{"compound": "Pt3Ni3P2", "space_group": "P-4m2", "method": "PET-OMat-S (machine-learned potential)", "formation energy [eV atom⁻¹]": -0.08}
{"compound": "In2Pb3O5F2", "space_group": "I4/mmm, no. 139", "method": "DFT (PBEsol)", "CBM effective mass [m_e]": 0.48}